SrAgSi (space group No. 194), Si-site Ga (Ga<sub>Si</sub>), substituted fraction x = 1/8 by DFT (r2SCAN) -> lattice constant a 4.376 Å, lattice constant c 9.175 Å, mean distance from the doped site to its 3 nearest neighbours 2.585 Å, change in volume per atom 0.386 %
In<sub>3</sub>GaPAs<sub>3</sub> (space group No. 1) by DFT (r2SCAN) -> lattice constant a 4.205 Å, lattice constant b 7.282 Å, lattice constant c 7.285 Å
MoCo<sub>5</sub>PtAl (space group No. 38) by DFT (PBEsol) -> lattice constant a 4.062 Å, lattice constant b 5.248 Å, lattice constant c 8.796 Å
B2 PdCu, Cu-site Pt (Pt<sub>Cu</sub>), with 12.5% platinum by DFT (r2SCAN) -> lattice constant a 3.002 Å, mean distance from the doped site to its 8 nearest neighbours 2.649 Å, change in volume per atom 2.237 %
Cs<sub>4</sub>TlCl<sub>5</sub> (space group No. 79) by hybrid DFT (HSE06) -> lattice constant a 10.95 Å, lattice constant c 7.005 Å, density 3.614 g/cm³, mean distance to the nearest neighbour 3.321 Å, shortest distance between two atoms 3.009 Å
MoP<sub>2</sub> (space group No. 36), Mo-site Al (Al<sub>Mo</sub>), substituted fraction x = 1/12 by DFT (r2SCAN) -> lattice constant a 3.183 Å, lattice constant b 11.22 Å, lattice constant c 5.000 Å, mean distance from the doped site to its 7 nearest neighbours 2.559 Å, change in volume per atom 0.846 %
Nb5Se4 (space group I4/m), Ru substituting for Nb (7-fold site), 1 in 15 by DFT (r2SCAN) -> lattice constant a 9.886 Å, lattice constant c 3.473 Å, mean distance from the doped site to its 7 nearest neighbours 2.683 Å, change in volume per atom -0.487 %
ScTi<sub>5</sub>Co<sub>6</sub> (space group No. 12) by DFT (r2SCAN) -> lattice constant a 7.390 Å, lattice constant b 12.78 Å, lattice constant c 4.258 Å
zinc-blende ZnSe (space group F-43m), Ni substituting for Zn, 25% Ni by DFT (r2SCAN) -> lattice constant a 5.611 Å, mean distance from the doped site to its 4 nearest neighbours 2.379 Å, change in volume per atom -2.834 %
URhGa<sub>5</sub> (space group No. 123), U-site Ta (Ta<sub>U</sub>), substituted fraction x = 1/4 by DFT (PBEsol) (remark: doubtful) -> lattice constant a 4.235 Å, lattice constant c 6.672 Å, mean distance from the doped site to its 14 nearest neighbours 2.955 Å, change in volume per atom -1.372 %
Ba<sub>2</sub>ScAsO<sub>6</sub> (space group No. 225), As-site Ge (Ge<sub>As</sub>), substituted fraction x = 1/4 by DFT (r2SCAN) -> lattice constant a 8.025 Å, mean distance from the doped site to its 6 nearest neighbours 1.932 Å, change in volume per atom 0.737 %
Y<sub>5</sub>Pt<sub>2</sub>Ag (space group No. 140) by DFT (r2SCAN) -> lattice constant a 7.806 Å, lattice constant c 13.34 Å
Sr2CaPbS4 (space group P2/m), Al substituting for Pb, 16.7% Al by DFT (r2SCAN) -> lattice constant a 7.237 Å, lattice constant b 4.186 Å, lattice constant c 7.279 Å, mean distance from the doped site to its 6 nearest neighbours 2.805 Å, change in volume per atom -1.321 %
Yb<sub>5</sub>Cu<sub>2</sub>Cd (space group No. 69), Yb-site Lu (Lu<sub>Yb</sub>) (3-fold site), substituted fraction x = 1/20 by DFT (PBEsol) -> lattice constant a 10.71 Å, lattice constant b 10.73 Å, lattice constant c 13.73 Å, mean distance from the doped site to its 3 nearest neighbours 2.865 Å, change in volume per atom -0.639 %
rhombohedral RuLaBa2O6 (space group R-3, No. 148), Lu replacing Ba, 1-in-6 replacement by DFT (r2SCAN) (remark: not the ground state) -> lattice constant a 6.038 Å, lattice constant c 14.55 Å, mean distance from the doped site to its 9 nearest neighbours 2.635 Å, change in volume per atom -2.405 %
TaW<sub>2</sub>S<sub>4</sub>Se<sub>2</sub>, Ta-site Sb (Sb<sub>Ta</sub>) in a sheet, substituted fraction x = 1/5 by DFT (PBEsol) -> lattice constant a 3.248 Å, lattice constant b 17.06 Å, height between the outermost atoms 3.335 Å, mean distance from the doped site to its 6 nearest neighbours 2.641 Å, change in area per atom 0.911 %
SrBi<sub>2</sub>Al<sub>2</sub>O<sub>7</sub> (space group No. 155), Bi-site Sn (Sn<sub>Bi</sub>), substituted fraction x = 1/8 by hybrid DFT (HSE06) -> lattice constant a 5.440 Å, lattice constant c 23.48 Å, mean distance from the doped site to its 3 nearest neighbours 1.966 Å, change in volume per atom 0.087 %
CdGaNO (space group No. 29), Ga-site Hg (Hg<sub>Ga</sub>), substituted fraction x = 1/8 by DFT (r2SCAN) -> lattice constant a 5.825 Å, lattice constant b 6.956 Å, lattice constant c 5.462 Å, mean distance from the doped site to its 4 nearest neighbours 2.242 Å, change in volume per atom 3.075 %
rocksalt CdO, Cd-site Gd (Gd<sub>Cd</sub>), substituted fraction x = 1/16 by DFT (PBEsol) -> lattice constant a 4.717 Å, mean distance from the doped site to its 6 nearest neighbours 2.323 Å, change in volume per atom 1.741 %
LuWO<sub>4</sub>Cl (space group No. 2), Cl-site F (F<sub>Cl</sub>), substituted fraction x = 1/4 by DFT (PBEsol) -> lattice constant a 6.041 Å, lattice constant b 6.706 Å, lattice constant c 6.677 Å, mean distance from the doped site to its 2 nearest neighbours 2.168 Å, change in volume per atom -0.627 %
Cu3Sn, (111) film, about 9 Å thick by DFT (PBEsol) -> lattice constant a 5.390 Å, mean distance to the nearest neighbour 2.600 Å, height between the outermost atoms 7.168 Å
Sc2Se (space group I4/mmm) by DFT (r2SCAN) -> lattice constant a 3.889 Å, lattice constant c 15.38 Å, density 4.821 g/cm³, mean distance to the nearest neighbour 2.773 Å, mean distance from Se to its 9 nearest neighbours 2.844 Å
Na<sub>2</sub>TlAs (space group No. 11) by hybrid DFT (HSE06) -> lattice constant a 6.467 Å, lattice constant b 4.481 Å, lattice constant c 7.916 Å, density 5.091 g/cm³, mean distance to the nearest neighbour 2.964 Å, β of the conventional cell 112.3 °
CdHg<sub>4</sub>As<sub>2</sub>I<sub>4</sub> (space group No. 4) by DFT (r2SCAN) -> lattice constant a 8.081 Å, lattice constant b 13.18 Å, lattice constant c 8.193 Å
V<sub>8</sub>Ru (space group No. 139) by DFT (r2SCAN) -> lattice constant a 8.952 Å, lattice constant c 2.964 Å
CdAt<sub>2</sub> (space group No. 166) by HSE06+D3 -> lattice constant a 4.371 Å, lattice constant c 21.66 Å, density 7.402 g/cm³, mean distance to the nearest neighbour 3.086 Å, mean spacing of the layers 7.218 Å
TiCoNiZn (space group No. 119), Co-site Ir (Ir<sub>Co</sub>), substituted fraction x = 1/8 by DFT (r2SCAN) -> lattice constant a 3.897 Å, lattice constant c 6.434 Å, mean distance from the doped site to its 12 nearest neighbours 2.642 Å, change in volume per atom 1.403 %
sodium uranium sulfide (Na2US3) (space group C2/m) by DFT (PBEsol) -> lattice constant a 6.854 Å, lattice constant b 11.86 Å, lattice constant c 6.947 Å, density 4.736 g/cm³, mean distance to the nearest neighbour 2.724 Å, β of the conventional cell 109.3 °
Nb<sub>4</sub>Ir<sub>5</sub> (space group No. 139) by DFT (r2SCAN) (remark: doubtful: the cell's symmetry or starting geometry may have kept it from a lower structure) -> lattice constant a 8.542 Å, lattice constant c 3.906 Å
A15 Mo3Ge (space group Pm-3n), Nb substituting for Ge, 1 in 8 by DFT (r2SCAN) -> lattice constant a 4.957 Å, mean distance from the doped site to its 12 nearest neighbours 2.809 Å, change in volume per atom 1.352 %
MgCuAs (space group No. 156) by DFT (r2SCAN) -> lattice constant a 4.142 Å, lattice constant c 7.446 Å, density 4.886 g/cm³, mean distance to the nearest neighbour 2.515 Å, shortest distance between two atoms 2.392 Å
cubic TiAl<sub>3</sub>, Al-site Ge (Ge<sub>Al</sub>), substituted fraction x = 1/24 by DFT (r2SCAN) -> lattice constant a 3.956 Å, mean distance from the doped site to its 12 nearest neighbours 2.800 Å, change in volume per atom -0.027 %